First-principles data

PBEsol on HSE06 geometries gives an interstitial F atom adjacent to a Ge monovacancy in zinc-blende SiGe (an ordered alloy, charge -1, spin 1, about Cs symmetry, nucleus: Si with 4 Ge at 2.40 Å, 6.09 Å from the atom with the most spin, mean of 2 alike) (remark: the isotropic part lacks core polarization) an isotropic ²⁹Si hyperfine parameter A_iso of -7.30 MHz and a silicon-29 dipolar hyperfine coupling constant (A∥ − A_iso)/2 of -0.72 MHz.
optB88-vdW//PBE0-D3(BJ) predicts that the gas-phase reaction SiCl3CH2CHCH2 → CH2CHCH2Cl + SiCl2 (remark: not checked against measurements) has a heat of reaction, ΔH, at 298 K of 279.0 kJ/mol.
HSE06 ΔSCF on r2SCAN geometries gives an Y-for-Hf substitution in monoclinic HfO2 (charge -1, atom: O with 2 Hf at 1.99 to 2.08 Å and 1 Y at 2.17 Å, 2.2 Å from the defect) (remark: such values missed their lab check) an O 1s XPS chemical shift vs. the equivalent site in the defect-free crystal of -0.60 eV and an O 1s XPS chemical shift vs. the mean of all oxygen sites in the defect-free crystal of -0.86 eV.
RPBE//rev-vdW-DF2 gives the (112) surface plane of MoSi2 (I4/mmm) (outer planes as cut: Si/Mo/Si/Si at depths of 0.0/0.6/1.3/2.0 Å, axes: 3.2 × 3.2 × 7.9 Å) (remark: not checked against measurements) a γ_surf of 2.24 J/m².
HISS predicts that an O vacancy holding one H in amorphous Ga-Zn oxide (Ga:Zn = 2:1) (site average) (remark: a learned potential made the glass; not checked against measurements; some of its traps are shallow in r2SCAN, and may ionise in a larger cell) has a (+/−) transition level below the conduction band of 0.07 eV and an E_C − ε(+1/-1) after any downhill hop in each charge state of 0.04 eV.
rev-vdW-DF2 predicts that the Langmuir–Hinshelwood step cyclo[C(C(C)(CH3))CHCHC(CO)CHCH](a) + O(a) → cyclo[C(C(C)(CH2))CHCHC(CO)CHCH](a) + OH(a) over Ru(10-11) (remark: this method missed its lab check) has an energy barrier measured from the isolated adsorbed reactants of 1.21 eV.
rev-vdW-DF2 gives substitutional Ge on the N site (Ge_N) in freestanding monolayer h-BN (remark: depends on the cell's size; a lower bound, as the guest's own compounds aren't counted; not checked against measurements) a formation energy of the neutral defect under B-rich conditions, with μ_Ge referenced to diamond-structure Ge of 5.06 eV and a formation energy of the neutral defect under N-rich conditions, with μ_Ge referenced to diamond-structure Ge of 7.61 eV.
harmonic transition-state theory on r2SCAN+rVV10//rev-vdW-DF2 gives the reaction AlH(acac)* → Al(acac)* + H* on Al/Rh-terminated RhAl(110) (acac: acetylacetonate) (remark: the same calculation in rev-vdW-DF2 missed its lab check on barriers; an earlier saddle may be higher) a log10 of the forward rate coefficient in s⁻¹ at 200 °C of 13.0, a log10 of the forward rate coefficient in s⁻¹ at 300 °C of 13.0, a log10 of the forward rate coefficient in s⁻¹ at 400 °C of 13.1 and a log10 of the reverse rate constant in s⁻¹ at 300 °C, per site at unit coverages of 12.8.
r2SCAN-D4/SMD//B3LYP-D4 predicts that the reaction SiH(SiH3)2-SiH3 + H3PO4 (Si-Si cleavage, aqueous, Si cluster model) (reactants plus 3 explicit H2O, etchant conc. 1 M, direct non-adduct route) (remark: this method missed its lab check) has a Gibbs free energy of the reactant complex relative to the separated reactants at 25 °C of 31.2 kJ/mol, a ΔG_TS vs. isolated reactants (Si–O formation + Si–Si scission + 2 H transfers, T = 25 °C) of 145.3 kJ/mol and a ΔG_PC relative to isolated reactants (T = 25 °C) of -25.6 kJ/mol.
HSE06 on r2SCAN geometries predicts that an O atom (bonded to 2 In and 2 Ga; to 1 In and 2 Ga without the defect; 3.97 Å from the defect) at an O vacancy holding one H (charge -1; as H on metal; the missing O was bonded to 2 In and 1 Ga; nearest metals In at 2.0 Å, In at 2.0 Å, In at 3.4 Å, In at 3.4 Å and In at 3.5 Å) in amorphous oxide of In and Ga in the atomic ratio 3:1 (remark: such values missed their lab check; a learned potential made the glass; metals trap two of the electrons, and in HSE06 such forms are almost never as stable as charge +1) has a ¹⁷O QCC (C_Q) of 2.30 MHz.
B2GP-PLYP-D3(BJ)//ωB97X-D3(BJ) gives gaseous AlF(OH) (name: fluoro(hydroxo)aluminium) (remark: not checked against measurements) an ionization energy without geometry relaxation of 8.84 eV, an adiabatic ionization energy of 7.91 eV, a vertical EA of 1.32 eV, an adiabatic electron affinity E_ea of 1.57 eV and a vertical photodetachment energy of the anion of 1.86 eV.
r2SCAN-D4//ωB97X-D3(BJ) predicts that the gas-phase dissociative ionization e⁻ + Zr(OMe)3(SMe) → Zr(OMe)3 + SMe⁺ + 2 e⁻ (remark: not checked against measurements) has a thermochemical threshold E_th(0 K) of 12.62 eV.
transition-state theory on rev-vdW-DF2//r2SCAN+rVV10 gives the reaction BuSH → SBu* + H* (by S-H scission, opening one of the surface's Si-O bonds; BuSH = butanethiol) on α-cristobalite SiO2(101) with 4.9 Si-H per nm² (1.63 nm² cell, gas at 10 Pa) (remark: this method missed its lab check on sticking probabilities; with estimated vibrations) a decadic logarithm of the rate coefficient in s⁻¹ for reaction out of the adsorbed state at 250 °C of -4.4.
RPBE predicts that Ni-substituting Ag at the [001] symmetric tilt Σ5 (310) grain boundary in CsCl-type NiAl (solute coverage of one atom per 0.78 nm²) (remark: not checked against measurements) has a Rice-Wang ΔW_sep per solute, no solute migration to a better surface site after cleavage (< 0 embrittling) of -0.44 eV.
HSE06 predicts that interstitial B in 4H-SiC (P63mc) (in its lowest form at each charge) (remark: not checked against measurements) has a lowest principal value of the elastic dipole tensor for q = +3, E_F = E_VBM (positive = expansive) of -6.9 eV, an intermediate principal value of the force dipole tensor (elastic dipole, positive for dilation of the crystal) in the +3 charge state, E_F at the valence band top of 6.7 eV and a P_1 in the +3 charge state for E_F = E_v (elastic dipole principal values ordered P_1 ≥ P_2 ≥ P_3, positive for dilatation of the crystal) of 6.7 eV.
HSE06-D3(BJ) on r2SCAN+rVV10 geometries gives a bilayer of GaSe-type In2SSe (Se-In-In-S from the bottom) on InSe midway between AbbA BccB and AbbA CaaC stacking (anion positions in capital letters, lowest plane first, strained to remove the lattice mismatch) (remark: not checked against measurements; sensitive to the layer spacing, which this method didn't relax) a ΔE_stack w.r.t. AbbA BccB of 27.10 meV per unit cell.
PBEsol on r2SCAN+rVV10 geometries predicts that a shorted capacitor of polar (Pca21) HfO2 (001) between Ta-ended TaC(111) electrodes (8 cation planes thick, rock-salt TaC strained to fit the film, abrupt single-domain model, polarization counted from cubic fluorite) (remark: the same calculation in r2SCAN+rVV10 missed its lab check; includes any change in the interface's bonding) has a switching-induced shift of the electron injection barrier (P away from minus toward the electrode) of -0.57 eV.
rev-vdW-DF2 predicts that AlCl3* dissociation to AlCl2* + Cl* at the (321) surface of molybdenum (remark: this method puts whole depositions too far uphill) has a reaction energy with each species adsorbed separately of -0.72 eV.
r2SCAN-D4//ωB97X-D3(BJ) predicts that cleavage of the SnFBr2–F bond in gas-phase SnF2Br2 (remark: not checked against measurements) has a bond dissociation energy at 0 K of 4.48 eV.
r2SCAN predicts that an O atom (bonded to 3 In and 1 Zn at 2.00 to 2.29 Å) in a-InGaZnO (In:Ga:Zn = 3:1:1) (undefected host, quenched structure no. 2) (remark: such values missed their lab check; a learned potential made the glass) has a ¹⁷O QCC (C_Q) of -2.09 MHz and an electric field gradient asymmetry parameter of 0.85.
RPBE predicts that the bcc Mo(110) / 11 atomic planes of N-terminated rock-salt TiN(111) / bcc Mo(110) junction (listed from the bottom up, matched at 10:9:10 surface cells, strained by up to 0.9%, close-packed rows parallel) (remark: the same calculation in r2SCAN missed its lab check; an idealized interface) has a W_ad between the TiN and the upper Mo of 3.84 J/m².
r2SCAN-D4//rev-vdW-DF2 gives solid Mo(C11H19N2)3(NMe2) (C11H19N2 has SMILES CC(C)(C)c1cc(C(C)(C)C)[n-]n1) (P-1 molecular crystal, primitive cell of 2 formula units, disorder represented by an ordered model) (remark: the same calculation in rev-vdW-DF2 missed its lab check on differences between like compounds) a static sublimation energy without vibrational contributions of 143.1 kJ/mol, a sublimation enthalpy at 298 K from the static energy with a −2RT correction of 138.2 kJ/mol and a D4 contribution to ΔE_sub (static) of 115.7 kJ/mol.
HSE06-D3(BJ)//r2SCAN+rVV10 predicts that the reaction YCl3* + pyridine(g) → YCl3(py)* (py = pyridine) at a top Y atom (originally bonded to 5 O) on bare bixbyite Y2O3(111) (1.94 nm² cell) (remark: not checked against measurements; a state may be metastable) has a reaction energy of the ligand's uptake of 0.02 eV.
PBE0-D3(BJ)/SMD//B3LYP-D4 predicts that the reaction of H3O⁺(aq) with the GeO2 model cluster Ge(OH)2F-OGe(OH)3 that hydrolyzes the Ge–O bond (explicit solvation by 3 further H2O, 1 mol dm⁻³ etchant, by an associative mechanism) (remark: this method missed its lab check; probably too high, as the hydronium must stay beside the bond) has an effective activation Gibbs energy at 25 °C (maximum rise above the lowest preceding minimum, reactants included) of 45.9 kJ/mol and a log10 of the Eyring rate constant per bond (s⁻¹) at 25 °C and 1 M etchant of 4.7.
r2SCAN with semicore states predicts that an In atom (bonded to 6 O at 2.07 to 2.35 Å) in a-InGaZnO (In:Ga:Zn = 5:1:6) (undefected host, quenched structure no. 2) (remark: such values missed their lab check, which had only other elements; a learned potential made the glass) has a ¹¹⁵In C_Q of -221 MHz.
transition-state theory on rev-vdW-DF2//r2SCAN+rVV10 gives the reaction Ru(tmm)(CO)3 → Ru(tmm)(CO)2* + CO (Ru(tmm)(CO)3 = tricarbonyl(trimethylenemethane)ruthenium) at a full inhibitor layer of acetylacetone (enol) (bound by Hacac + OH* → C5H7O2* + H2O; 3.1 per nm²) on amorphous Ta2O5 surface bearing 4.7 OH groups per nm² (1.27 nm² periodic slab, gas held at 10 Pa) (remark: not checked against measurements; an unconfirmed saddle; one patch of a glass that a learned potential made; the slab has a lower form; with estimated vibrations) an Arrhenius activation energy of the reaction from the adsorbed state at 250 °C of 1.98 eV, a decadic logarithm of the rate coefficient in s⁻¹ for reaction out of the adsorbed state at 250 °C of -6.3, a base-10 logarithm of the reverse rate coefficient in s⁻¹ at 250 °C of 8.8 and a log10 of the reaction probability at 250 °C of -18.9.
RPBE//rev-vdW-DF2 gives CH3C(O)2CHC(CH3)O* dissociation into CH3C(CH)O* and CH3C(O)O* on Ir(111) an E_TS − E_IS, with the adsorbed reactant as initial state of 0.12 eV.
HSE06 predicts that H_i near the Al2O3/GaN(0001) interface (1.3 Å into the GaN from interface 1, the Ga face, (0001), of GaN against Al2O3, bonded to 1 N at charge +1, bonded to 1 Ga at charge -1, Fermi level at the VBM of GaN, against H2 molecules) (remark: one site in one model; not checked against measurements) has a ΔE_f, charge state +1 of -0.90 eV.
ωB97M-V/C-PCM//B3LYP-D4 gives Si–Ge bond cleavage in SiHF2-GeH3 (a cluster model of SiGe) by HF in aqueous solution (explicit solvation by 3 further H2O, 1 mol dm⁻³ etchant, by an associative mechanism) (remark: this method missed its lab check; in ωB97M-V/SMD it lies below a neighboring minimum, so is no barrier from that side) a ΔG‡(TS1) vs. separated reactants (Si–F formation + H transfer, 25 °C) of 31.7 kJ/mol.
harmonic transition-state theory on optB88-vdW//rev-vdW-DF2 predicts that F–H bond cleavage in adsorbed HF, leaving F* and H*, on tetragonal WSi2(112) with Si termination (remark: the same calculation in rev-vdW-DF2 missed its lab check on barriers) has a log10 of the forward rate coefficient in s⁻¹ at 200 °C of 8.7, a log10 of the forward rate coefficient in s⁻¹ at 300 °C of 9.2, a log10 of the forward rate coefficient in s⁻¹ at 400 °C of 9.5, a log10 of the reverse rate constant in s⁻¹ at 300 °C, per site at unit coverages of -8.5 and a log10 of the reactive uptake coefficient per gas-surface collision at T = 300 °C of -2.5.
HSE06 ΔSCF on r2SCAN geometries predicts that an O atom (neighbours Ga at 1.85 Å (which has 4 O), Zn at 1.98 Å (4 O), Zn at 2.00 Å (4 O), Zn at 2.31 Å (4 O); 3.37 Å from the defect) at an O vacancy holding one H (charge +1; as H on metal; the missing O was bonded to 2 Ga and 1 Zn; nearest metals Ga at 1.8 Å, Zn at 1.9 Å, Zn at 2.5 Å, Ga at 3.2 Å and Zn at 3.6 Å) in amorphous oxide of Ga and Zn in the atomic ratio 1:2 (remark: not checked against measurements; a learned potential made the glass; includes a lasting rearrangement of the glass; without the cell's charged background, about 0.2 eV higher per unit of positive charge) has an O 1s core-level binding energy shift relative to the O average in the defect-free film of 0.53 eV.
r2SCAN predicts that the fcc Cu(111) / 4 atomic planes of W2N (fcc metal with ordered N in half of its octahedral holes)(001) / fcc Cu(111) junction (bottom/middle/top, surface cell ratio 10:3:10, ε_max = 1.4%, in-plane rotation of close-packed rows between adjacent crystals 14° (lower interface), 14° (upper interface), twin-related leads) (remark: an idealized interface) has a d_int (lower Cu to W2N) of 2.32 Å, a nearest-neighbor Cu-N distance (shortest) across the lower W2N/Cu interface of 2.59 Å and a nearest-neighbor Cu-W distance (shortest) across the lower W2N/Cu interface of 2.62 Å.